HSE06 on r2SCAN geometries gives a Zn atom (bonded to 4 O; 3.83 Å from the defect) at an O vacancy (charge 0; the missing O was bonded to 3 In; nearest metals In at 1.8 Å, In at 2.3 Å, In at 2.3 Å, Ga at 3.6 Å and Zn at 3.6 Å) in low-density non-crystalline InGaZnO4 (mass density 5.53 g/cm³) (remark: such values missed their lab check; a learned potential made the glass) a zinc-67 quadrupolar coupling C_Q of 28.1 MHz.